Simulation summary

Formula & Symmetry & System & Functional & Remark & Result \\
\hline
orthorhombic ordered Sn0.5Ge0.5S & Pmc21 & two-dimensional crystal, 2 layers & HSE06@PBE & - & theoretical smallest direct gap 1.810 eV \\
monoclinic Si5C & C2/m & As at the Si position (As_Si) (site 1 of 5), 1 in 20 & DFT (PBE) & - & substitution energy 0.13 eV \\
monoclinic Co2AgPd & P2/m & - & DFT (PBE) & doubtful: it includes the strain energy of another functional's geometry & energy of mixing from CoAg and CoPd in the R-3m structure 16.83 meV/atom \\
PtCoO2 delafossite & - & (11-20) surface, 7.0 Å film & DFT-LDA & - & work function 4.78 eV \\